Computed values

At the r2SCAN level, NaSbTe2 in P6_3mc shows a mean atomic volume of 31.8 Å^3/atom.